DFT results

[r²SCAN + a Boltzmann size-effect model] hexagonal RhB, monocrystalline with (0001) top facet, current flow along [11-20], zero surface specularity (remark: not checked against measurements; its bulk resistivity comes from a calculation that missed its lab check): thin-film resistivity at 295 K and 5 nm thickness = 24.5 uOhm cm, thin-film resistivity at 295 K and 10 nm thickness = 17.5 uOhm cm, thin-film resistivity at 295 K and 20 nm thickness = 13.4 uOhm cm
[r²SCAN + a Boltzmann size-effect model] beta-ZrSi (Cmcm), monocrystalline with (111) top facet, current flow along [1-10], zero surface specularity (remark: not checked against measurements; its bulk resistivity comes from a calculation that missed its lab check): thin-film resistivity at 295 K and 5 nm thickness = 33.3 uOhm cm, thin-film resistivity at 295 K and 10 nm thickness = 24.2 uOhm cm, thin-film resistivity at 295 K and 20 nm thickness = 19.2 uOhm cm
[RPBE + a Boltzmann size-effect model] Au3 In1 (Pmmn), orientation-averaged, single crystal, fully diffuse surfaces, a < b (remark: not checked against measurements; its bulk resistivity comes from a calculation that missed its lab check): thin-film resistivity at 295 K and 5 nm thickness = 23.3 uOhm cm, thin-film resistivity at 295 K and 10 nm thickness = 18.5 uOhm cm, thin-film resistivity at 295 K and 20 nm thickness = 16.0 uOhm cm, thin-film resistivity at 295 K and 50 nm thickness = 14.6 uOhm cm
[r²SCAN + a Boltzmann size-effect model] Mg1 Ru2 Sc3 (P4/mmm), (100)-oriented single crystal, current in the (100) plane at 90° to [010], completely diffuse boundary scattering at the surfaces (remark: not checked against measurements; its bulk resistivity comes from a calculation that missed its lab check): thin-film resistivity at 295 K and 5 nm thickness = 14.4 uOhm cm, thin-film resistivity at 295 K and 10 nm thickness = 12.5 uOhm cm, thin-film resistivity at 295 K and 20 nm thickness = 11.5 uOhm cm
[r²SCAN + a Boltzmann size-effect model] Ca1 Cu2 Ge2 (I4/mmm), monocrystalline with (100) top facet, current flow along [010], zero surface specularity (remark: not checked against measurements; its bulk resistivity comes from a calculation that missed its lab check): thin-film resistivity at 295 K and 5 nm thickness = 24.9 uOhm cm, thin-film resistivity at 295 K and 10 nm thickness = 18.5 uOhm cm, thin-film resistivity at 295 K and 20 nm thickness = 15.0 uOhm cm
[r²SCAN + a Boltzmann size-effect model] WAlB (Cmcm), (100) top surface, current in that plane and perpendicular to [001], single crystal with fully diffuse surfaces (remark: not checked against measurements; its bulk resistivity comes from a calculation that missed its lab check): thin-film resistivity at 295 K and 5 nm thickness = 135 uOhm cm, thin-film resistivity at 295 K and 10 nm thickness = 97.9 uOhm cm, thin-film resistivity at 295 K and 20 nm thickness = 77.2 uOhm cm
[r²SCAN + a Boltzmann size-effect model] MnP-type NiSi (Pnma), (111)-oriented single crystal, current in the (111) plane at 90° to [1-10], completely diffuse boundary scattering at the surfaces (remark: not checked against measurements; its bulk resistivity comes from a calculation that missed its lab check): thin-film resistivity at 295 K and 5 nm thickness = 26.1 uOhm cm, thin-film resistivity at 295 K and 10 nm thickness = 17.9 uOhm cm, thin-film resistivity at 295 K and 20 nm thickness = 13.5 uOhm cm
[r²SCAN + a Boltzmann size-effect model] half-Heusler MgPtSb, monocrystalline with (110) top facet, current flow along [1-10], zero surface specularity (remark: not checked against measurements; its bulk resistivity comes from a calculation that missed its lab check): thin-film resistivity at 295 K and 5 nm thickness = 20.3 uOhm cm, thin-film resistivity at 295 K and 10 nm thickness = 16.2 uOhm cm, thin-film resistivity at 295 K and 20 nm thickness = 13.9 uOhm cm
[RPBE + a Boltzmann size-effect model] Li1 Pt7 (Fm-3m), single-crystalline, specularity parameter p = 0, average over crystal orientations (remark: not checked against measurements; its bulk resistivity comes from a calculation that missed its lab check): thin-film resistivity at 295 K and 5 nm thickness = 17.4 uOhm cm, thin-film resistivity at 295 K and 10 nm thickness = 14.5 uOhm cm, thin-film resistivity at 295 K and 20 nm thickness = 13.0 uOhm cm, thin-film resistivity at 295 K and 50 nm thickness = 12.1 uOhm cm
[RPBE + a Boltzmann size-effect model] Pt5AgSi (P4/mmm), averaged over orientations, single crystal with fully diffuse surfaces (remark: not checked against measurements; its bulk resistivity comes from a calculation that missed its lab check): thin-film resistivity at 295 K and 5 nm thickness = 24.4 uOhm cm, thin-film resistivity at 295 K and 10 nm thickness = 19.9 uOhm cm, thin-film resistivity at 295 K and 20 nm thickness = 17.5 uOhm cm, thin-film resistivity at 295 K and 50 nm thickness = 16.1 uOhm cm
[r²SCAN + a Boltzmann size-effect model] Au3 Zr1 (Pmmn), (111) surface on top, current in-plane and orthogonal to [10-1], single-crystal, purely diffuse surfaces, a the shorter of the a and b axes (remark: not checked against measurements; its bulk resistivity comes from a calculation that missed its lab check): thin-film resistivity at 295 K and 5 nm thickness = 34.0 uOhm cm, thin-film resistivity at 295 K and 10 nm thickness = 29.0 uOhm cm, thin-film resistivity at 295 K and 20 nm thickness = 26.4 uOhm cm
[r²SCAN + a Boltzmann size-effect model] D022 Al3Ta (I4/mmm), (110)-oriented D0_22 single crystal, current direction [1-11], completely diffuse boundary scattering at the surfaces (remark: not checked against measurements; its bulk resistivity comes from a calculation that missed its lab check): thin-film resistivity at 295 K and 5 nm thickness = 69.5 uOhm cm, thin-film resistivity at 295 K and 10 nm thickness = 50.0 uOhm cm, thin-film resistivity at 295 K and 20 nm thickness = 38.4 uOhm cm
[r²SCAN + a Boltzmann size-effect model] ε-Cu3Sn (Pmmn), (011) surface on top, current in-plane and orthogonal to [100], single-crystal, purely diffuse surfaces, a the shorter of the a and b axes (remark: not checked against measurements; its bulk resistivity comes from a calculation that missed its lab check): thin-film resistivity at 295 K and 5 nm thickness = 15.3 uOhm cm, thin-film resistivity at 295 K and 10 nm thickness = 11.0 uOhm cm, thin-film resistivity at 295 K and 20 nm thickness = 8.69 uOhm cm
[PBEsol + a Boltzmann size-effect model] D022 Al3Ti (I4/mmm), D0_22 structure, orientation-averaged, single crystal, diffuse surface scattering (p = 0) (remark: not checked against measurements; its bulk resistivity comes from a calculation that missed its lab check): thin-film resistivity at 295 K and 5 nm thickness = 22.8 uOhm cm, thin-film resistivity at 295 K and 10 nm thickness = 16.5 uOhm cm, thin-film resistivity at 295 K and 20 nm thickness = 13.1 uOhm cm, thin-film resistivity at 295 K and 50 nm thickness = 11.0 uOhm cm
[r²SCAN + a Boltzmann size-effect model] Cu2 Si2 Sr1 (I4/mmm), monocrystalline with (111) top facet, current flow along [1-10], zero surface specularity (remark: not checked against measurements; its bulk resistivity comes from a calculation that missed its lab check): thin-film resistivity at 295 K and 5 nm thickness = 22.8 uOhm cm, thin-film resistivity at 295 K and 10 nm thickness = 17.2 uOhm cm, thin-film resistivity at 295 K and 20 nm thickness = 14.3 uOhm cm
[r²SCAN + a Boltzmann size-effect model] Lu1 Ru1 (Pm-3m), (111)-oriented single crystal, current in the (111) plane at 90° to [10-1], completely diffuse boundary scattering at the surfaces (remark: not checked against measurements; its bulk resistivity comes from a calculation that missed its lab check): thin-film resistivity at 295 K and 5 nm thickness = 16.0 uOhm cm, thin-film resistivity at 295 K and 10 nm thickness = 11.6 uOhm cm, thin-film resistivity at 295 K and 20 nm thickness = 9.18 uOhm cm
[RPBE + a Boltzmann size-effect model] Au (Fm-3m), averaged over orientations, single crystal with fully diffuse surfaces: thin-film resistivity at 295 K and 5 nm thickness = 10.9 uOhm cm, thin-film resistivity at 295 K and 10 nm thickness = 7.34 uOhm cm, thin-film resistivity at 295 K and 20 nm thickness = 5.37 uOhm cm, thin-film resistivity at 295 K and 50 nm thickness = 4.09 uOhm cm
[PBEsol + a Boltzmann size-effect model] NiAs-type PtBi, single-crystalline, specularity parameter p = 0, average over crystal orientations (remark: not checked against measurements; its bulk resistivity comes from a calculation that missed its lab check): thin-film resistivity at 295 K and 5 nm thickness = 20.7 uOhm cm, thin-film resistivity at 295 K and 10 nm thickness = 15.9 uOhm cm, thin-film resistivity at 295 K and 20 nm thickness = 13.4 uOhm cm, thin-film resistivity at 295 K and 50 nm thickness = 11.9 uOhm cm
[r²SCAN + a Boltzmann size-effect model] Ag5 Ba1 (P6/mmm), (11-20)-oriented single crystal, current in the (11-20) plane at 90° to [0001], completely diffuse boundary scattering at the surfaces (remark: not checked against measurements; its bulk resistivity comes from a calculation that missed its lab check): thin-film resistivity at 295 K and 5 nm thickness = 63.2 uOhm cm, thin-film resistivity at 295 K and 10 nm thickness = 49.8 uOhm cm, thin-film resistivity at 295 K and 20 nm thickness = 43.3 uOhm cm
[RPBE + a Boltzmann size-effect model] C15 Al2Ca (Fd-3m), averaged over orientations, single crystal with fully diffuse surfaces (remark: not checked against measurements; its bulk resistivity comes from a calculation that missed its lab check): thin-film resistivity at 295 K and 5 nm thickness = 21.6 uOhm cm, thin-film resistivity at 295 K and 10 nm thickness = 16.2 uOhm cm, thin-film resistivity at 295 K and 20 nm thickness = 13.4 uOhm cm, thin-film resistivity at 295 K and 50 nm thickness = 11.7 uOhm cm
[r²SCAN + a Boltzmann size-effect model] half-Heusler MgAuSn (F-43m), (111)-oriented single crystal, current in the (111) plane at 90° to [10-1], completely diffuse boundary scattering at the surfaces (remark: not checked against measurements; its bulk resistivity comes from a calculation that missed its lab check): thin-film resistivity at 295 K and 5 nm thickness = 20.1 uOhm cm, thin-film resistivity at 295 K and 10 nm thickness = 13.8 uOhm cm, thin-film resistivity at 295 K and 20 nm thickness = 10.4 uOhm cm
[r²SCAN + SOC + a Boltzmann size-effect model] FeB-type HfSi, single-crystalline, specularity parameter p = 0, average over crystal orientations (remark: not checked against measurements; its bulk resistivity comes from a calculation that missed its lab check): thin-film resistivity at 295 K and 5 nm thickness = 61.6 uOhm cm, thin-film resistivity at 295 K and 10 nm thickness = 44.2 uOhm cm, thin-film resistivity at 295 K and 20 nm thickness = 34.5 uOhm cm, thin-film resistivity at 295 K and 50 nm thickness = 28.3 uOhm cm
[r²SCAN + a Boltzmann size-effect model] rock-salt TiN (Fm-3m), (001) top surface, current along [110], single crystal with fully diffuse surfaces (remark: not checked against measurements; its bulk resistivity comes from a calculation that missed its lab check): thin-film resistivity at 295 K and 5 nm thickness = 20.0 uOhm cm, thin-film resistivity at 295 K and 10 nm thickness = 18.2 uOhm cm, thin-film resistivity at 295 K and 20 nm thickness = 17.3 uOhm cm
[r²SCAN + SOC + a Boltzmann size-effect model] L12 TaRh3, single-crystalline, specularity parameter p = 0, average over crystal orientations (remark: not checked against measurements; its bulk resistivity comes from a calculation that missed its lab check): thin-film resistivity at 295 K and 5 nm thickness = 18.3 uOhm cm, thin-film resistivity at 295 K and 10 nm thickness = 13.7 uOhm cm, thin-film resistivity at 295 K and 20 nm thickness = 11.2 uOhm cm, thin-film resistivity at 295 K and 50 nm thickness = 9.56 uOhm cm
[r²SCAN + a Boltzmann size-effect model] Cu1 Ni1 Sb2 (P-3m1), monocrystalline with (10-10) top facet, current flow along [-12-10], zero surface specularity (remark: not checked against measurements; its bulk resistivity comes from a calculation that missed its lab check): thin-film resistivity at 295 K and 5 nm thickness = 16.9 uOhm cm, thin-film resistivity at 295 K and 10 nm thickness = 12.7 uOhm cm, thin-film resistivity at 295 K and 20 nm thickness = 10.4 uOhm cm
[r²SCAN + a Boltzmann size-effect model] Ir1 Zr1 (Cmcm), monocrystalline with (011) top facet, current flow along [100], zero surface specularity (remark: not checked against measurements; its bulk resistivity comes from a calculation that missed its lab check): thin-film resistivity at 295 K and 5 nm thickness = 11.8 uOhm cm, thin-film resistivity at 295 K and 10 nm thickness = 9.80 uOhm cm, thin-film resistivity at 295 K and 20 nm thickness = 8.62 uOhm cm
[r²SCAN + a Boltzmann size-effect model] Ca1 Cu2 Si2 (I4/mmm), monocrystalline with (100) top facet, current flow along [010], zero surface specularity (remark: not checked against measurements; its bulk resistivity comes from a calculation that missed its lab check): thin-film resistivity at 295 K and 5 nm thickness = 22.9 uOhm cm, thin-film resistivity at 295 K and 10 nm thickness = 16.5 uOhm cm, thin-film resistivity at 295 K and 20 nm thickness = 12.9 uOhm cm
[r²SCAN + a Boltzmann size-effect model] SrCu2Ga (R-3m), (10-10) top surface, current in that plane and perpendicular to [-12-10], single crystal with fully diffuse surfaces (remark: not checked against measurements; its bulk resistivity comes from a calculation that missed its lab check): thin-film resistivity at 295 K and 5 nm thickness = 147 uOhm cm, thin-film resistivity at 295 K and 10 nm thickness = 118 uOhm cm, thin-film resistivity at 295 K and 20 nm thickness = 99.5 uOhm cm
[r²SCAN + a Boltzmann size-effect model] Ge2 Ni2 Y1 (I4/mmm), (101)-oriented single crystal, current in the (101) plane at 90° to [010], completely diffuse boundary scattering at the surfaces (remark: not checked against measurements; its bulk resistivity comes from a calculation that missed its lab check): thin-film resistivity at 295 K and 5 nm thickness = 27.3 uOhm cm, thin-film resistivity at 295 K and 10 nm thickness = 22.0 uOhm cm, thin-film resistivity at 295 K and 20 nm thickness = 19.5 uOhm cm
[r²SCAN + a Boltzmann size-effect model] CuAu-type MgIn, (100)-oriented single crystal, current in the (100) plane at 90° to [010], completely diffuse boundary scattering at the surfaces (remark: not checked against measurements; its bulk resistivity comes from a calculation that missed its lab check): thin-film resistivity at 295 K and 5 nm thickness = 15.1 uOhm cm, thin-film resistivity at 295 K and 10 nm thickness = 10.6 uOhm cm, thin-film resistivity at 295 K and 20 nm thickness = 8.20 uOhm cm
[r²SCAN + a Boltzmann size-effect model] MoPt (Pmma), (101) top surface, current in that plane and perpendicular to [010], single crystal with fully diffuse surfaces (remark: not checked against measurements; its bulk resistivity comes from a calculation that missed its lab check): thin-film resistivity at 295 K and 5 nm thickness = 44.0 uOhm cm, thin-film resistivity at 295 K and 10 nm thickness = 34.6 uOhm cm, thin-film resistivity at 295 K and 20 nm thickness = 29.6 uOhm cm
[r²SCAN + a Boltzmann size-effect model] Ag3 Pt1 (Pm-3m), monocrystalline with (001) top facet, current flow along [100], zero surface specularity (remark: not checked against measurements; its bulk resistivity comes from a calculation that missed its lab check): thin-film resistivity at 295 K and 5 nm thickness = 11.0 uOhm cm, thin-film resistivity at 295 K and 10 nm thickness = 7.11 uOhm cm, thin-film resistivity at 295 K and 20 nm thickness = 4.96 uOhm cm